Calculated properties

Within ωB97X-D3(BJ), gaseous GaMe2(dmp)⁺ (doublet, cation of: (3-dimethylaminopropyl)dimethylgallium) is found to have a largest carbon–gallium–nitrogen bond angle of 110 degrees. gaseous GaMe3(NCMe)⁺ (doublet, cation of: (acetonitrile)trimethylgallium) was studied in ωB97X-D3(BJ), where its largest carbon–gallium–nitrogen bond angle equals 104 degrees.